According to PBEsol on r²SCAN+rVV10 geometries, a vacuum-separated HfO2 (-111) slab containing 6 cation layers and constructed from the monoclinic structure (space group P21/c) (bare, doped with 1 Nb for Hf and 1 N for O per 44 Å² cell, dopants in the outermost cation layer) (remark: the same calculation in r2SCAN+rVV10 missed its lab check) has a segregation energy from the film's middle (negative if favorable) of -0.480 eV per Nb.